DFT results

| compound | space group | case | functional | result |
|---|---|---|---|---|
| hexagonal NbAuIn | P6₃/mmc | - | PET-OMat-S (machine-learned potential) | mean atomic volume 19 Å^3/atom |
| orthorhombic BiPO₄ | Cmcm | (100) face, thickness t = 10.5 Å | PBEsol+D3(BJ) | ionization potential 7.3 eV |
| tetragonal ordered Ta₀.₅Nb₀.₅Al | P4/mmm | W dopant on a Ta site (WTa), substitution level 1/8 | MS1 | density of states N(E) averaged over approximately EF ± 0.4 eV 0.480 states/eV per atom |
| trigonal W₃VS₄Se₄ | P3m1 | neutral Se-site vacancy (v_Se) (site 3 of 4), periodic cell with 36 atoms | r2SCAN meta-GGA | density of states N(E) averaged over approximately EF ± 0.4 eV 0.108 states/eV per atom; spin polarisation near the Fermi level -42.10 %; cell spin magnetic moment 2.84 Bohr magnetons; maximum site-projected spin moment 0.961 Bohr magnetons |